Simulation summary

Calculations on Ru on Ge's site in rutile GeO2 (P42/mnm) (charge 0, spin 1, about D2h symmetry, nucleus: Ge with 6 O at 1.88 to 1.91 Å, 3.44 Å from the atom with the most spin, mean of 4 alike) with r2SCAN on HSE06 geometries yield a quadrupole coupling eQVzz/h of ⁷³Ge of 14.5 MHz and a net spin on the atom (in its Voronoi cell) of -0.001 electrons.
Calculations on the band of the bend of CH bonded to two C and Ru (mixed with the twist of CH2 bonded to two C; C-C stretch of CH bonded to two C and Ru; the 3rd highest in wavenumber of 6 such; 5 modes per cell) at the reacting site after the step Ru(EtCp)2 → C14H17Ru* + H* (Ru(EtCp)2 dissociates at a C-H bond of an ethyl's CH3) on Ir(111) covered by a quarter monolayer of fcc-hollow O in a (2×2) structure (lateral cell size 1.0 nm²) with r2SCAN+rVV10 (remark: such values missed their lab check in r2SCAN+rVV10; the product may have lower forms) yield a harmonic wavenumber (intensity-weighted mean) of 1246 cm-1 and a harmonic wavenumber with D in place of H of 984 cm-1.
With optB86b-vdW, we obtain for a 5-layer stack of MoS2 in AbA BcB AbA BaB AbA stacking (sites lettered from the bottom, anions in capitals) (remark: not checked against measurements; this method probably binds layers somewhat too strongly) an interlayer binding energy (per interface) of 25.29 meV/Å².
With G0W0@ωB97X-D3(BJ)//ωB97X-D3(BJ), we obtain for gaseous CF3CHFCF3 (name: 1,1,1,2,3,3,3-heptafluoropropane) a binding energy of occupied level 1 (counted from the highest, with levels of like energy grouped) of 14.0 eV, a binding energy of occupied level 2 (counted from the highest, with levels of like energy grouped) of 14.5 eV, a binding energy of occupied level 3 (counted from the highest, with levels of like energy grouped) of 16.0 eV, a binding energy of occupied level 4 (counted from the highest, with levels of like energy grouped) of 16.3 eV, a binding energy of occupied level 5 (counted from the highest, with levels of like energy grouped) of 16.7 eV and a binding energy of occupied level 6 (counted from the highest, with levels of like energy grouped) of 17.0 eV.